Calculated properties

Q: What does r2SCAN give for platinum (Pt) (at 3 GPa)?
A: The average DOS within approximately ±0.2 eV of the Fermi level is 1.722 states/eV per atom, the average v_F is 4.427 10⁵ m/s and the melting temperature is 1658 K.
As measured, Pt (Fm-3m) at ambient pressure has a melting point of 1755 °C (hard platinum).

Q: What does PBE give for P3Se2S [P-3m1] (remark: doubtful)?
A: The average DOS within approximately ±0.2 eV of the Fermi level is 0.510 states/eV per atom.

Q: What does optB88-vdW give for Li6CuAl [P-6m2]?
A: The average DOS within approximately ±0.2 eV of the Fermi level is 0.392 states/eV per atom.

Q: What does r2SCAN+rVV10 give for LiSn2C4 [Amm2]?
A: The average DOS within approximately ±0.2 eV of the Fermi level is 0.242 states/eV per atom.

Q: What does PBE give for Pt2Pd2GeSi3 [Pm]?
A: The average DOS within approximately ±0.2 eV of the Fermi level is 0.256 states/eV per atom.

Task: estimate the revTPSS result for gamma-titanium aluminide [P4/mmm].
Answer: average DOS within approximately ±0.2 eV of the Fermi level 0.861 states/eV per atom and average v_F 3.823 10⁵ m/s

Task: estimate the PBE result for BaMnS3 [P63/mmc] (remark: doubtful).
Answer: average DOS within approximately ±0.2 eV of the Fermi level 0.160 states/eV per atom and near-E_F spin polarization -35.07 %

Q: What does PBE give for ZnGeSn2N4 [I-4] (-1.6% biaxial strain in the (001) plane)?
A: The average DOS within approximately ±0.2 eV of the Fermi level is 0.193 states/eV per atom.